vdW-DF-cx run on Ge2Si5C5 (P3m1), Sn substituting for Si (site 3 of 5), 1 in 20 (remark: doubtful: it includes the strain energy of another functional's geometry) finished: ΔE_sub = 0.65 eV
rev-vdW-DF2 run on ordered HfS0.5Se1.5 (P3m1, No. 156), bismuth incorporated on the hafnium sublattice (Bi_Hf) (next to 6 Se), 1 in 8 finished: ΔE_sub = 4.19 eV
hybrid DFT (HSE06) run on post-titanite CaGe2O5, selenium incorporated on the germanium sublattice (Se_Ge) (6-fold site), 1 in 8 finished: ΔE_sub = 4.69 eV
MACE-MPA-0 (machine-learned potential) run on Pt2Co2SiGe (P4mm), Ga substituting for Si, 1 in 4 finished: ΔE_sub = 0.83 eV
PET-OMat-S (machine-learned potential) run on InGa3PSb3 (R3m, No. 160), tin incorporated on the gallium sublattice (Sn_Ga), 1 in 12 finished: ΔE_sub = 0.54 eV
hybrid DFT (HSE06) run on Pt8In2P (Cmmm, No. 65), cadmium incorporated on the indium sublattice (Cd_In), 1 in 6 (remark: doubtful: it includes the strain energy of another functional's geometry) finished: ΔE_sub = 0.99 eV
SevenNet-0+D3(BJ) (machine-learned potential) run on Sb2STe2 (Cm), P substituting for S (3-fold site), 1 in 6 finished: ΔE_sub = 0.98 eV
DFT (r2SCAN) run on SrTa4O11 (P6322, No. 182), lead incorporated on the tantalum sublattice (Pb_Ta) (site 2 of 2), 1 in 8 finished: ΔE_sub = 9.76 eV
DFT-PBEsol run on Pd2SbTe3 (P-3, No. 147), niobium incorporated on the antimony sublattice (Nb_Sb), 1 in 6 finished: ΔE_sub = 1.96 eV
hybrid DFT (HSE06) run on ZrTi2Pt9 (P4/mmm), Ta substituting for Ti, 1 in 4 (remark: doubtful: it includes the strain energy of another functional's geometry) finished: ΔE_sub = 1.17 eV
DFT (r2SCAN) run on NaTlS3 (Cm, No. 8), phosphorus incorporated on the sulfur sublattice (P_S) (next to 2 S), 1 in 18 finished: ΔE_sub = 0.00 eV
DFT (r2SCAN) run on Y3Ag2Al (P4/mmm, No. 123), lead incorporated on the silver sublattice (Pb_Ag), 1 in 8 finished: ΔE_sub = -0.56 eV
r2SCAN+rVV10 run on orthorhombic ZnSiN2 (Pna21), V substituting for Si, 1 in 8 finished: ΔE_sub = 1.65 eV
DFT (r2SCAN) run on A15 Nb3Pt, copper incorporated on the niobium sublattice (Cu_Nb), 1 in 24 finished: ΔE_sub = 0.66 eV
MACE-MPA-0 (machine-learned potential) run on Cd3HgSe2Te2 (Cm), S substituting for Te (next to 2 Cd and 2 Hg), 1 in 8 finished: ΔE_sub = -0.04 eV
DFT (r2SCAN) run on stannite Cu2HgGeS4, bromine incorporated on the sulfur sublattice (Br_S), 1 in 16 finished: ΔE_sub = 1.01 eV
r2SCAN+D3(BJ)-ATM run on HgZn3SeTe3 (Amm2, No. 38), indium incorporated on the zinc sublattice (In_Zn) (next to 1 Se and 3 Te), 1 in 12 finished: ΔE_sub = 0.97 eV
PET-OMAD-S (machine-learned potential) run on Sr6ZnIn (C2/m, No. 12), yttrium incorporated on the strontium sublattice (Y_Sr) (12-fold site), 1 in 24 finished: ΔE_sub = 0.76 eV
BEEF-vdW run on Pt8Au (I4/mmm, No. 139), palladium incorporated on the platinum sublattice (Pd_Pt) (next to 1 Au and 11 Pt), 1 in 24 (remark: doubtful: it includes the strain energy of another functional's geometry) finished: ΔE_sub = -0.10 eV
DFT-PBEsol run on D03 Fe3Ga (Fm-3m), Al substituting for Ga, 1 in 8 finished: ΔE_sub = -0.32 eV
PET-OMat-S (machine-learned potential) run on Bi3Te2S (P-3m1, No. 164), lithium incorporated on the bismuth sublattice (Li_Bi) (next to 6 Te), 1 in 18 (remark: doubtful: it includes the strain energy of another functional's geometry) finished: ΔE_sub = -0.74 eV
PET-OMat-S (machine-learned potential) run on La2Ir2Pt2P3 (I-4m2, No. 119), selenium incorporated on the phosphorus sublattice (Se_P) (5-fold site), 1 in 12 finished: ΔE_sub = 1.26 eV
DFT (LDA) run on B2 PdAl (Pm-3m, No. 221), antimony incorporated on the palladium sublattice (Sb_Pd), 1 in 16 (remark: doubtful: it includes the strain energy of another functional's geometry) finished: ΔE_sub = 3.53 eV
DFT (LDA) run on wurtzite MgTe (P63mc), Sr substituting for Mg, 1 in 24 (remark: doubtful: it includes the strain energy of another functional's geometry) finished: ΔE_sub = -0.86 eV
r2SCAN+rVV10 run on K5PdO2Br (P4/mmm, No. 123), cesium incorporated on the potassium sublattice (Cs_K) (10-fold site), 1 in 20 finished: ΔE_sub = 0.10 eV
r2SCAN+SOC run on PdAg3 (P63/mmc), Li substituting for Ag, 1 in 18 (remark: doubtful: it includes the strain energy of another functional's geometry) finished: ΔE_sub = -0.56 eV
r2SCAN+rVV10 run on germanium disulfide (I-42d, No. 122), magnesium incorporated on the germanium sublattice (Mg_Ge), 1 in 10 finished: ΔE_sub = 0.82 eV
DFT (r2SCAN) run on Ag4CuIn (P4/mmm), Mg substituting for Ag (13-fold site), 1 in 16 (remark: doubtful) finished: ΔE_sub = -0.41 eV
DFT (r2SCAN) run on Ta4VC5 (I4/mmm, No. 139), nitrogen incorporated on the carbon sublattice (N_C) (next to 6 Ta), 1 in 25 (remark: doubtful: the cells may differ in a second way, such as a distortion that only some of them made, so their differences needn't come from the stated change) finished: ΔE_sub = -0.89 eV
DFT (LDA) run on hexagonal GeSb4Te7 (P-3m1), Pt substituting for Ge, 1 in 4 (remark: doubtful: it includes the strain energy of another functional's geometry) finished: ΔE_sub = 0.68 eV
MS-B86bl run on TiNi5Si (P4/mmm, No. 123), cobalt incorporated on the nickel sublattice (Co_Ni) (12-fold site), 1 in 20 (remark: doubtful: it includes the strain energy of another functional's geometry) finished: ΔE_sub = 0.08 eV
MACE-MPA-0 (machine-learned potential) run on Mg2ZnGa9 (P4/mmm, No. 123), aluminum incorporated on the gallium sublattice (Al_Ga) (site 3 of 4), 1 in 18 finished: ΔE_sub = 0.16 eV